Q: What does PBEsol give for the (010) face of In3PAsSb (Imm2, #44) (4.4 Å slab)?
A: The surface formation energy is 0.45 J/m2.

Q: What does PET-OMat-S (machine-learned potential) give for the (100) face of WMoGe2Si2 (C2/m, #12) (8.0 Å slab)?
A: The surface formation energy is 1.63 J/m2.

Q: What does PBEsol give for the (11-20) surface of TaGe2Sb (R3m) (5.5 Å film)?
A: The surface formation energy is 0.86 J/m2.

Task: estimate the PBEsol result for the (100) face of chromium niobate (I-4m2, #119) (5.8 Å slab).
Answer: surface formation energy 1.11 J/m2

Task: estimate the PBEsol result for the (001) face of lithium aluminate (P41212, #92) (4.7 Å slab).
Answer: surface formation energy 1.70 J/m2

Task: estimate the PET-OMat-S (machine-learned potential) result for the (001) face of HfSnSe4 (I41/a, #88) (6.9 Å slab).
Answer: surface formation energy 0.31 J/m2

Q: What does PET-OMat-S (machine-learned potential) give for the (11-20) surface of O3-NaCoO2 (R-3m) (8.7 Å film)?
A: The surface formation energy is 1.07 J/m2.

Q: What does PBE+D3 give for the (111) face of cuprous oxide (Pn-3m, #224) (4.9 Å slab) (remark: doubtful: it includes the strain energy of another functional's geometry)?
A: The surface formation energy is 1.05 J/m2.

Q: What does PBEsol give for the (100) face of orthorhombic nickel germanide (Pnma, #62) (13.3 Å slab)?
A: The surface formation energy is 2.06 J/m2.

Q: What does LDA give for the (11-20) surface of Al2PSb (P3m1) (14.3 Å film) (remark: doubtful: it includes the strain energy of another functional's geometry)?
A: The surface formation energy is 0.59 J/m2.

Q: What does vdW-DF-cx give for the (010) face of Co2AgCu (Cm, #8) (6.5 Å slab) (remark: doubtful: it includes the strain energy of another functional's geometry)?
A: The surface formation energy is 2.18 J/m2.

Task: estimate the r²SCAN result for the (10-10) face of Hf2ZrCN2 (P-3m1, #164) (5.6 Å slab) (remark: doubtful: it includes the strain energy of another functional's geometry).
Answer: surface formation energy 2.87 J/m2

Q: What does r²SCAN give for the (110) surface of beta-HgS (F-43m) (4.2 Å film)?
A: The surface formation energy is 0.18 J/m2.

Q: What does rSCAN give for the (0001) face of A-type lutetium oxide (5.7 Å slab) (remark: doubtful: it includes the strain energy of another functional's geometry)?
A: The surface formation energy is 0.91 J/m2.

Task: estimate the LDA result for the (010) face of HfTiGe2 (Amm2, #38) (7.7 Å slab) (remark: doubtful: it includes the strain energy of another functional's geometry).
Answer: surface formation energy 2.04 J/m2

Task: estimate the PBE result for the (10-11) face of Au4Ag (R-3m, #166) (10.1 Å slab).
Answer: surface formation energy 0.84 J/m2

Q: What does PET-OMat-S (machine-learned potential) give for the (010) face of PdNiGe2 (Pmc21, #26) (12.0 Å slab)?
A: The surface formation energy is 1.25 J/m2.

Task: estimate the PET-OMat-S (machine-learned potential) result for the (001) face of FeCo5 (P2/m, #10) (12.0 Å slab).
Answer: surface formation energy 2.10 J/m2

Task: estimate the r²SCAN result for the (110) surface of TaC (F-43m) (6.7 Å film) (remark: doubtful: it includes the strain energy of another functional's geometry).
Answer: surface formation energy 2.36 J/m2
Experiment gives TaC (phase not stated) a mean surface energy of 1.29 J/m² (1373 K).

Task: estimate the PET-OMat-S (machine-learned potential) result for the (10-10) face of δ-AuSn (7.5 Å slab).
Answer: surface formation energy 0.54 J/m2

Task: estimate the PBEsol result for the (001) face of Ta3GeSi5 (C2, #5) (13.2 Å slab).
Answer: surface formation energy 2.62 J/m2

Task: estimate the PBEsol result for the (010) face of AuCuSn2 (Imm2, #44) (10.5 Å slab).
Answer: surface formation energy 1.19 J/m2

Q: What does PET-OMAD-S (machine-learned potential) give for the (11-20) face of TiMoN2 (P63/mmc, #194) (4.3 Å slab)?
A: The surface formation energy is 2.49 J/m2.

Q: What does LDA give for the (100) face of Ti4CN (I-4m2, #119) (4.2 Å slab) (remark: doubtful: it includes the strain energy of another functional's geometry)?
A: The surface formation energy is 2.27 J/m2.